According to HSE06, Ba2MnP2O8 in C2/m has an electron effective mass of 0.87 electron masses.
At the HSE06+D3 level, LiSbO2 in P4/nmm shows an onset of strong absorption (10 per μm) of 1.766 eV, a reflectance at 589 nm of 16.76 %, a refractive index at 589 nm of 2.361, an extinction coefficient at 589 nm of 0.220, a refractive index at 193 nm of 1.762 and an extinction coefficient at 193 nm of 1.394.
According to MACE-MPA-0+D3(BJ) (machine-learned potential), LaCr2AlO6 in R3 (remark: not the ground state) has a shear modulus (Hill average) of 80.34 GPa, a Young's modulus (Hill average) of 211.9 GPa, an elastic constant C11 of 322.4 GPa, an elastic constant C12 of 154.2 GPa, an elastic constant C13 of 126.0 GPa and an elastic constant C33 of 300.8 GPa.
At the PBEsol level, Ca5MgTe5S in Cm (-0.75% isotropic strain within the (100) plane) shows a hole mass (harmonic mean over directions) of 0.361 m_e, an energy relative to the unstrained cell of 0.880 meV/atom and a mean in-plane stress, positive in tension of -0.589 GPa.
According to r2SCAN, LaCu2AsP in Cmcm has a calculated band gap of 0.00 eV.
At the HSE06 level, Mg2GeO4 in I-42d (+3% (001) biaxial strain, out-of-plane dimension fixed) shows a mean distance to the nearest neighbour of 1.838 Å, a shortest distance from Ge to its first shell of neighbours of 1.770 Å and a longest distance from Ge to its first shell of neighbours of 1.770 Å.
According to PBEsol, GdPdAl in P-62m has a calculated band gap of 0.00 eV.
At the r2SCAN+rVV10 level, CoGeO3 in R32 shows a calculated band gap of 0.76 eV.
According to HSE06, SrEu4Ag5 in P4/mmm (same cell size and shape as SrCa4Ag5) has a magnetic moment of 3.03 μB per atom.
According to TASK, InMgTiCl6 in P312 (same cell size and shape as InCdTiCl6) has a largest spin moment on one atom of 0.863 μB.
At the LDA level, HfTiGe in P-62m (remark: doubtful: it includes the strain energy of another functional's geometry) shows a formation energy of -0.75 eV per atom.
According to r2SCAN, Ru7Al3 in C2/m has a density of states within about 0.2 eV of the Fermi level of 0.711 states/eV per atom.